When one adsorbed Pt atom on an Cu(100) substrate is calculated with transition-state theory on RPBE with r2SCAN+rVV10's prefactor (remark: the same calculation in r2SCAN+rVV10 missed its lab check on barriers; the prefactor is assumed, and may be tenfold off), the single-path rate of place exchange between adatom and surface atom at 25 °C is 2.7 s⁻¹, the single-path rate of place exchange between adatom and surface atom at 100 °C is 680 s⁻¹, the single-path rate of place exchange between adatom and surface atom at 250 °C is 380000 s⁻¹ and the single-path rate of place exchange between adatom and surface atom at 400 °C is 1.3e+07 s⁻¹.